Simulation summary

SevenNet-0 (machine-learned potential) gives ordered Mg₀.₂Cd₀.₈O (space group I4/m) ((100) biaxial strain, ε = -1%) a lowest optical phonon at the zone centre (negative if imaginary) of 94.58 cm⁻¹.
Experimentally, LiZnAs (F-43m) has a band gap of 1.5 eV (direct). SCAN predicts that lithium zinc arsenide (space group P6₃mc) has a calculated band gap of 0.9 eV.
r2SCAN+D3(BJ) gives As2 Cs1 K1 O4 (space group C2) (remark: doubtful) an electron effective mass of 0.96 electron masses.
r2SCAN+rVV10 predicts that SnPS3 (space group R-3) (-1% uniaxial strain along [11-20]) has an energy relative to the unstrained cell of -0.080 meV/atom and a uniaxial stress, positive in tension of 0.081 GPa.
PBEsol gives HfTaV2Ge2 (space group P4mm) a bulk modulus of 187 GPa.
MACE-MPA-0 (machine-learned potential) predicts that Gd3Cu2AgO6 (space group C2/m) has a transverse speed of sound in a polycrystal of 2.247 km/s and an elastic Debye temperature of 294.1 K.
PET-OMat-S (machine-learned potential) predicts that Mn3 Pt2 (space group P4/mmm) (-1% [100] uniaxial strain) (remark: not the ground state; without LO-TO splitting) has a highest zone-center phonon of 244 cm⁻¹.
r2SCAN predicts that Al2 Ga3 In1 N6 (space group Pmm2) has an electron effective mass of 0.21 electron masses.